{"compound": "HgBeTe2", "space_group": "I-42d", "system": "mercury self-interstitial, in the growth that favours it most", "method": "r2SCAN+rVV10 with HSE06 band edges", "remark": "further charges may be stable", "defect formation energy at the valence band maximum (q = +2) [eV]": 0.81, "defect formation energy at the valence band maximum (q = +1) [eV]": 1.84, "defect formation energy at the valence band maximum (q = 0) [eV]": 2.80}